formula & functional & remark & H(products) − H(reactants) at 298 K [kJ mol⁻¹] \\
\hline
ligand redistribution IrF$_6$(g) + AlH(CH$_3$)$_2$(g) → IrHF$_5$(g) + Al(CH$_3$)$_2$F(g) & r²SCAN-D4//ωB97X-D3(BJ) & not checked against measurements; strong spin-orbit coupling is left out & -192.0 \\